We ran r2SCAN+rVV10 on AlMe3 adsorbed on β-Si3N4(0001) with 6.0 Cl and 6.0 NH per nm² (molecular adsorption, coverage 0.67 nm⁻²) (remark: at best metastable, as a reacted form is lower in r2SCAN+rVV10) and found that its length of the shortest adsorbate-to-surface Al-Cl bond is 2.89 Å.